First-principles data

When substitutional Ge on the P site (GeP) in zinc-blende indium phosphide (F-43m, cubic) (charge -1, atom: P with 4 In at 2.54 to 2.58 Å, 4.2 Å from the defect) is calculated with r2SCAN, the Bader charge of P (ground state) is -0.84 e and the change in the Bader charge of P (from the perfect crystal) is 0.00 e.